{"formula": "complex of a regular Si–Si bond and added F close to the Si(001)–SiO₂ interface (structural model 2)", "case": "1.9 Å on the silicon side of interface no. 1", "xc": "DFT (r2SCAN)", "remark": "one site in one model; not checked against measurements", "reaction energy ΔE for passivation with a reservoir of F₂ molecules (Fermi level in the middle of the silicon band gap, negative when exothermic) [eV]": -3.41, "passivation reaction energy ΔEr (products minus reactants, HF source, 1/2 H₂ by-product, EF at mid-gap of Si) [eV]": -0.59}
{"formula": "an O vacancy with added 2 F near the interface of amorphous SiO2 on amorphous InGaZnO4", "case": "6.3 Å into the amorphous InGaZnO4 from interface 2", "xc": "DFT (r2SCAN)", "remark": "one site in one model; an unsure charge correction; a lower structure may be missing; its depth differs with its charge; not checked against measurements", "reaction energy of passivation with F₂ as the atomic reservoir, EF at midgap of amorphous InGaZnO₄ (negative if exothermic) [eV]": -5.61, "E_pass for passivation with 2 HF molecules and H₂ evolution, negative if exothermic, EF = midgap of amorphous InGaZnO₄ [eV]": 0.03}
{"formula": "an As vacancy with added 2 F near the interface of Al2O3 on Ga-terminated GaAs(001)", "case": "1.7 Å into the GaAs from interface 1, the upper cation-terminated (001) face of GaAs against Al2O3", "xc": "hybrid DFT (HSE06)", "remark": "one site in one model; the defect moves or rebonds away from this site; includes a wider rearrangement of the stack; a lower state of another sort isn't counted; not checked against measurements", "final-minus-initial energy of the passivation reaction, exchanging atoms with molecular F₂, at EF = Ev + Eg/2 of GaAs [eV]": -8.05, "passivation reaction energy (negative if exothermic) from 2 HF, releasing H2 (Fermi level at mid-gap of GaAs) [eV]": -2.24}